Computed values

- Ag$_2$Ca (Imma), (100) surface orientation, [010] transport direction, no grain boundaries, purely diffuse surface scattering: r²SCAN + a Boltzmann size-effect model (remark: not checked against measurements; its bulk resistivity comes from a calculation that missed its lab check) film resistivity ρ at t = 5 nm, T = 295 K 21.4 micro-ohm cm, film resistivity ρ at t = 10 nm, T = 295 K 16.4 micro-ohm cm, film resistivity ρ at t = 20 nm, T = 295 K 13.4 micro-ohm cm
- RuTiP (P$\bar{6}$2m), grain-boundary-free, perfectly rough surfaces (p = 0), orientationally averaged: RPBE + a Boltzmann size-effect model (remark: not checked against measurements; its bulk resistivity comes from a calculation that missed its lab check; the phonons aren't converged; the lattice has imaginary phonons at 295 K in one or more functionals; the mean free path is too short for Boltzmann transport to be reliable) film resistivity ρ at t = 5 nm, T = 295 K 622 micro-ohm cm, film resistivity ρ at t = 10 nm, T = 295 K 610 micro-ohm cm, film resistivity ρ at t = 20 nm, T = 295 K 605 micro-ohm cm, film resistivity ρ at t = 50 nm, T = 295 K 601 micro-ohm cm